Calculated properties

* O vacancy near the interface of a SiO₂ layer on the polar faces of GaN, 4.1 Å into the amorphous SiO2 from interface 2, the N face, (000-1), of GaN against SiO2, at a site bonded to 2 Si: HSE06 (remark: one site in one model; a metastable level; this method missed its lab check) position of the vertical +1 → 0 level above the top of the valence band of GaN 2.74 eV, lattice relaxation energy following the vertical +1 → 0 transition 1.93 eV, configuration-coordinate difference ΔQ between the +1 and 0 charge states 2.3 amu^½ Å